{"compound": "TaNb2O6", "space_group": "P42/mnm", "method": "r2SCAN", "density [g cm⁻³]": 7.19, "formation energy with respect to competing phases [meV per atom]": 37, "atomization energy per atom [eV per atom]": 7.02, "total DOS at the Fermi energy [per eV per atom]": 0.24}
{"compound": "TaGe", "space_group": "Pnma", "method": "r2SCAN", "density [g cm⁻³]": 12.72, "formation energy with respect to competing phases [meV per atom]": 264, "atomization energy per atom [eV per atom]": 5.95, "total DOS at the Fermi energy [per eV per atom]": 0.66}
{"compound": "tetragonal HfPd₇P₂", "space_group": "I4/mmm", "method": "r2SCAN", "density [g cm⁻³]": 10.58, "formation energy with respect to competing phases [meV per atom]": 16, "atomization energy per atom [eV per atom]": 4.85, "total DOS at the Fermi energy [per eV per atom]": 0.36}
{"compound": "cubic Pd₃In₇", "space_group": "Im3̄m", "method": "r2SCAN", "density [g cm⁻³]": 8.69, "formation energy with respect to competing phases [meV per atom]": -24, "atomization energy per atom [eV per atom]": 3.37, "total DOS at the Fermi energy [per eV per atom]": 0.17}
{"compound": "monoclinic Ba₆Y₂Al₄O₁₅", "space_group": "P2/c", "method": "r2SCAN", "density [g cm⁻³]": 5.27, "formation energy with respect to competing phases [meV per atom]": -16, "atomization energy per atom [eV per atom]": 6.19, "observed": "Ba6Y2Al4O15 (monoclinic): density = 5.281 g/cm³ (X-ray density)"}
{"compound": "rhombohedral MgCdTeSe", "space_group": "R3m", "method": "r2SCAN", "density [g cm⁻³]": 4.62, "formation energy with respect to competing phases [meV per atom]": 65, "atomization energy per atom [eV per atom]": 2.85}
{"compound": "Ge5As2Te8", "space_group": "P-3m1", "method": "r2SCAN+rVV10", "density [g cm⁻³]": 6.30, "formation energy with respect to competing phases [meV per atom]": 36, "atomization energy per atom [eV per atom]": 3.09, "observed": "density = 6.3 g/cm³ (trigonal, X-ray density)"}
{"compound": "cubic Sc₁₆PtCu₃₂Ga₁₅", "space_group": "Im3̄m", "method": "r2SCAN", "density [g cm⁻³]": 7.19, "formation energy with respect to competing phases [meV per atom]": 30, "atomization energy per atom [eV per atom]": 4.12, "total DOS at the Fermi energy [per eV per atom]": 0.36}
{"compound": "BaGe(PO4)2", "space_group": "P-3", "method": "r2SCAN+rVV10", "density [g cm⁻³]": 4.45, "formation energy with respect to competing phases [meV per atom]": -45, "atomization energy per atom [eV per atom]": 5.63}
{"compound": "monoclinic BaMn₂O₄", "space_group": "P2₁/m", "method": "r2SCAN+rVV10", "density [g cm⁻³]": 5.41, "formation energy with respect to competing phases [meV per atom]": 32, "atomization energy per atom [eV per atom]": 5.40}
{"compound": "rhombohedral Pb₂TeS", "space_group": "R3̄m", "method": "r2SCAN+rVV10", "density [g cm⁻³]": 7.95, "formation energy with respect to competing phases [meV per atom]": 23, "atomization energy per atom [eV per atom]": 3.50}
{"compound": "tetragonal Zr₄AlGe₇", "space_group": "I4̄m2", "method": "r2SCAN", "density [g cm⁻³]": 6.87, "formation energy with respect to competing phases [meV per atom]": -3, "atomization energy per atom [eV per atom]": 5.10, "total DOS at the Fermi energy [per eV per atom]": 0.19}
{"compound": "ZrMn6Sn6", "space_group": "P6/mmm", "method": "r2SCAN", "density [g cm⁻³]": 7.69, "formation energy with respect to competing phases [meV per atom]": 7, "atomization energy per atom [eV per atom]": 3.57, "total DOS at the Fermi energy [per eV per atom]": 0.75}
{"compound": "alpha-cobalt pyrophosphate", "method": "r2SCAN+U", "density [g cm⁻³]": 3.98, "formation energy with respect to competing phases [meV per atom]": -14}
{"compound": "tetragonal PbMgGa₂N₄", "space_group": "I4̄2m", "method": "r2SCAN", "density [g cm⁻³]": 6.76, "formation energy with respect to competing phases [meV per atom]": 232, "atomization energy per atom [eV per atom]": 3.95}
{"compound": "Ag24P36H", "space_group": "C2/m", "method": "r2SCAN", "density [g cm⁻³]": 5.20, "atomization energy per atom [eV per atom]": 3.17}